Calculations on Ca2MgTe2S (Immm) with DD-r2SCANH yield a theoretical minimum direct band gap of 3.350 eV. With HISS, we obtain for CuIn2SbSe2 (I-4m2) a theoretical minimum direct band gap of 0.651 eV and an orientationally averaged effective hole mass (harmonic average) of 0.177 m₀.